DFT results

[HSE06 hybrid DFT] SiO₂/Si₀.₇₅Ge₀.₂₅(110) stack with the Si₀.₇₅Ge₀.₂₅ coherently strained to silicon, O atom (bonded to 1 B at 1.35 Å and 1 Si at 1.60 Å with an angle of 151°; bonded to the added B; 4.2 Å into the amorphous SiO2 from the interface) at a Si dangling bond (backed by three O) with B in place of the Si (charge 0; 4.1 Å into the amorphous SiO2 from the interface) in a stack (remark: one small model of the interface): O IAO charge (ground state) = -0.71 e
[HSE06 hybrid DFT] amorphous Hf0.5Zr0.5O2 on amorphous SiO2, O atom (bonded to 2 Hf at 2.05 to 2.21 Å and 2 Zr at 2.14 to 2.83 Å; 4.9 Å from the defect's centre; 2.8 Å into the amorphous Hf0.5Zr0.5O2 from the interface) at an O vacancy (charge +2; 5.6 Å into the amorphous Hf0.5Zr0.5O2 from the interface) in a stack (remark: one small model of the interface; includes a wider rearrangement of the stack): O IAO charge (ground state) = -0.82 e